Computed values

Crystal	Symmetry	Case	Functional	Result
Hf2Si	I4/mcm	-	r²SCAN, quasi-harmonic to first order	average linear CTE at 300 K (r2SCAN) 6.9 10⁻⁶/K; r2SCAN average linear TEC in the range 300–1000 K 7.4 10⁻⁶/K; r2SCAN Grüneisen parameter γ at 300 K 1.46; (∂P/∂T)_V at 300 K (r2SCAN) 3.02 MPa/K
HgZrS2	C2/m	-	r²SCAN+rVV10	crystal density 5.91 g cm⁻³; decomposition energy (negative if stable) 46 meV per atom; cohesion energy 4.52 eV atom⁻¹; density of states at the Fermi energy 0.24 per eV per atom
Nb3Mo3SnGe	R3	(3-2-12) surface	r²SCAN	γ_surf 2.4 J m-2
Ca2AsCl	R-3m	-	r²SCAN+rVV10	calculated energy band gap 1.6 eV
Na12LiIn6	R-3	-	r²SCAN+rVV10	second-largest principal plasma energy ħω_p as a fraction of the largest 0.89; solar absorptivity of a planar surface 37 %; T_vis (daylight, 10 nm thick film) 30 %; Q_LSP (−ε′/ε″) at 1064 nm 0.11; reflectivity at 1064 nm 62 %; polarization contrast in reflectance at 1064 nm 3 points
Cu2MgSiSe2S2	Pmn21	-	HSE06+D3	volume 20 Å³ per atom
Sc4NiRh	I422	(310) surface	r²SCAN	E_vac − EF 3.4 eV
Ba2PdSn6 (001)	Amm2	-	r²SCAN	γ_surf 0.5 J m-2
Zn2Si2SbAs3	C2	temperature: 600, bands: hse06, carriers: holes, doping: 19	perturbation theory (r²SCAN)	high-frequency dielectric constant used as input to AMSET 12.1
Mn3Fe13	Amm2	-	r²SCAN+DMFT at 600 K with a fixed double counting	relative change in resistivity for a tenfold reduction in the assumed scattering rate 9 %; S²σ (paramagnetic, DMFT, T = 600 K) 0.0 μW/(cm K²); κe(600 K) from paramagnetic DMFT 18.6 W/(m K)
Pr3Sb2Te	Immm	-	r²SCAN+rVV10	formation energy from the elements -1.6 eV atom⁻¹
La3NiGa	C2/m	-	r²SCAN	crystal density 6.90 g cm⁻³; decomposition energy (negative if stable) 28 meV per atom; cohesion energy 4.24 eV atom⁻¹; density of states at the Fermi energy 0.89 per eV per atom